Computed values

r²SCAN+rVV10 shifted to the HSE06 gap run on InGaHfCl6 (P312) finished: ordinary index n_o at 589 nm (E ⊥ c) = 2.11, index of refraction for c-polarized light (589 nm) = 1.99
r²SCAN shifted to the HSE06 gap run on C3Ca3IrN3 (P63/m, #176) finished: ordinary index n_o at 589 nm (E ⊥ c) = 3.22, index of refraction for c-polarized light (589 nm) = 2.25
r²SCAN shifted to the HSE06 gap run on Na3Ga2RhO6 (C2/m) finished: refractive index at 589 nm normal to the ab plane = 1.86, a-axis refractive index at 589 nm = 2.02, refractive index along the b axis at 589 nm = 2.02
r²SCAN shifted to the HSE06 gap run on RbLaMo2O8 (P4/nnc) finished: ordinary index n_o at 589 nm (E ⊥ c) = 1.98, index of refraction for c-polarized light (589 nm) = 2.02
r²SCAN+rVV10 shifted to the HSE06 gap run on At2Ba2HgO2 (C2/m, #12) finished: index of refraction at 57° to the a-axis for a wavelength of 589 nm = 2.20, refractive index along the b axis at 589 nm = 2.20, refractive index n for 589 nm light polarised at 23° to the c axis = 2.30
r²SCAN+U+rVV10 shifted to the HSE06 gap run on Cl8Fe2NiTl (Cm, #8) finished: refractive index along the b axis at 589 nm = 1.99, index of refraction at 37° to the a-axis for a wavelength of 589 nm = 2.01, refractive index n for 589 nm light polarised at 28° to the c axis = 2.04
r²SCAN+U shifted to the HSE06 gap run on CaCrGe2O6 (P21/c, #14) finished: refractive index at 589 nm normal to the ab plane = 1.89, refractive index along the b axis at 589 nm = 1.95, a-axis refractive index at 589 nm = 1.97
r²SCAN+U shifted to the HSE06 gap run on Li2Co(CO3)2 (P21/c) finished: refractive index along the b axis at 589 nm = 1.52, refractive index n for 589 nm light polarised at 43° to the c axis = 1.52, index of refraction at 22° to the a-axis for a wavelength of 589 nm = 1.60
r²SCAN+U shifted to the HSE06 gap run on olivine MgMnO4Si finished: a-axis refractive index at 589 nm = 1.71, refractive index along the b axis at 589 nm = 1.72, index of refraction for c-polarized light (589 nm) = 1.72
r²SCAN+rVV10 shifted to the HSE06 gap run on FH5NO4PSn (Pnma, #62) finished: a-axis refractive index at 589 nm = 1.89, refractive index along the b axis at 589 nm = 1.78, index of refraction for c-polarized light (589 nm) = 1.71
r²SCAN+rVV10 shifted to the HSE06 gap run on CdSe2Zn (Pmn21, #31) finished: a-axis refractive index at 589 nm = 2.71, refractive index along the b axis at 589 nm = 2.77, index of refraction for c-polarized light (589 nm) = 2.78
r²SCAN+rVV10 shifted to the HSE06 gap run on BaCl3Rb (R3c, #161) finished: ordinary index n_o at 589 nm (E ⊥ c) = 1.60, index of refraction for c-polarized light (589 nm) = 1.59
r²SCAN+U shifted to the HSE06 gap run on CoMgO7P2 (P-1, #2) finished: refractive index at 589 nm nearly normal to the ab plane = 1.64, refractive index for 589 nm light polarised at an angle of 24° to the b-axis = 1.67, index of refraction at 13° to the a-axis for a wavelength of 589 nm = 1.68
r²SCAN+rVV10 shifted to the HSE06 gap run on F2O6RhS2 (P-1, #2) finished: refractive index n for 589 nm light polarised at 17° to the c axis = 1.60, refractive index for 589 nm light polarised at an angle of 47° to the b-axis = 1.69, index of refraction at 15° to the a-axis for a wavelength of 589 nm = 1.73
r²SCAN+U shifted to the HSE06 gap run on Mn6O5F7 (P1) finished: refractive index for 589 nm light polarised at an angle of 45° to the b-axis = 1.92, refractive index at 589 nm for light polarized in a second direction, also 45° from b = 2.94, refractive index n for 589 nm light polarised at 46° to the c axis = 3.30
r²SCAN shifted to the HSE06 gap run on Li2Na2PaS4 (C2/m, #12) finished: refractive index n for 589 nm light polarised at 13° to the c axis = 2.06, index of refraction at 16° to the a-axis for a wavelength of 589 nm = 2.13, refractive index along the b axis at 589 nm = 2.18
r²SCAN+rVV10 shifted to the HSE06 gap run on AtLaS (R-3m, #166) finished: ordinary index n_o at 589 nm (E ⊥ c) = 2.43, index of refraction for c-polarized light (589 nm) = 2.40
r²SCAN shifted to the HSE06 gap run on AgAsCa (Pnma, #62) finished: a-axis refractive index at 589 nm = 4.24, refractive index along the b axis at 589 nm = 3.76, index of refraction for c-polarized light (589 nm) = 4.90
r²SCAN+rVV10 shifted to the HSE06 gap run on C11H17ClPd (P-1, #2) finished: index of refraction at 50° to the a-axis for a wavelength of 589 nm = 1.76, refractive index for 589 nm light polarised at an angle of 24° to the b-axis = 1.87, index of refraction at 40° to the a-axis for a wavelength of 589 nm = 1.93
r²SCAN+rVV10 shifted to the HSE06 gap run on Se2Ta (Fmm2, #42) finished: a-axis refractive index at 589 nm = 3.20, refractive index along the b axis at 589 nm = 2.65, index of refraction for c-polarized light (589 nm) = 2.71
r²SCAN+rVV10 shifted to the HSE06 gap run on C24H32FeN8O4 (P-1, #2) finished: refractive index at 589 nm nearly normal to the ac plane = 1.57, index of refraction at 10° to the a-axis for a wavelength of 589 nm = 1.81, refractive index n for 589 nm light polarised at 10° to the c axis = 1.86
r²SCAN shifted to the HSE06 gap run on C3S2SeY6 (C2/m, #12) finished: refractive index along the b axis at 589 nm = 3.13, index of refraction at 49° to the a-axis for a wavelength of 589 nm = 3.13, refractive index n for 589 nm light polarised at 33° to the c axis = 3.38
r²SCAN shifted to the HSE06 gap run on InLa2N3 (C2/c, #15) finished: refractive index n for 589 nm light polarised at 43° to the c axis = 2.79, index of refraction at 47° to the a-axis for a wavelength of 589 nm = 2.87, refractive index along the b axis at 589 nm = 3.08
r²SCAN+U shifted to the HSE06 gap run on Lu2MnO6Ti (P21/c, #14) finished: refractive index at 589 nm nearly normal to the ab plane = 2.20, index of refraction at 10° to the a-axis for a wavelength of 589 nm = 2.26, refractive index along the b axis at 589 nm = 2.30
r²SCAN+rVV10 shifted to the HSE06 gap run on CsHBrF (Pm) finished: refractive index n for 589 nm light polarised at 38° to the c axis = 1.62, refractive index along the b axis at 589 nm = 1.62, index of refraction at 21° to the a-axis for a wavelength of 589 nm = 1.69
r²SCAN shifted to the HSE06 gap run on F6LiPdTl2 (I4/mmm, #139) finished: ordinary index n_o at 589 nm (E ⊥ c) = 2.00, index of refraction for c-polarized light (589 nm) = 1.93
r²SCAN+rVV10 shifted to the HSE06 gap run on C12H14N2O8S2 (P21/c, #14) finished: refractive index along the b axis at 589 nm = 1.61, refractive index n for 589 nm light polarised at 32° to the c axis = 1.71, index of refraction at 32° to the a-axis for a wavelength of 589 nm = 1.83
r²SCAN+U shifted to the HSE06 gap run on AsO6V2 (P212121, #19) finished: a-axis refractive index at 589 nm = 2.51, refractive index along the b axis at 589 nm = 2.23, index of refraction for c-polarized light (589 nm) = 2.28
r²SCAN shifted to the HSE06 gap run on FO2V (Cc, #9) finished: refractive index n at 589 nm for polarisation normal to (100) = 2.30, refractive index along the b axis at 589 nm = 2.31, index of refraction for c-polarized light (589 nm) = 2.52
r²SCAN+rVV10 shifted to the HSE06 gap run on C16H20O2S (P-1, #2) finished: refractive index n for 589 nm light polarised at 35° to the c axis = 1.61, index of refraction at 36° to the a-axis for a wavelength of 589 nm = 1.77, refractive index for 589 nm light polarised at an angle of 53° to the b-axis = 1.88
r²SCAN shifted to the HSE06 gap run on ClInO4W (C2/m, #12) finished: refractive index along the b axis at 589 nm = 1.80, index of refraction at 14° to the a-axis for a wavelength of 589 nm = 1.82, refractive index n for 589 nm light polarised at 43° to the c axis = 1.84
r²SCAN+U shifted to the HSE06 gap run on VOF2 (P1) finished: refractive index for 589 nm light polarised at an angle of 57° to the b-axis = 1.89, refractive index n for 589 nm light polarised at 43° to the c axis = 1.99, refractive index n for 589 nm light polarised at 47° to the c axis = 2.49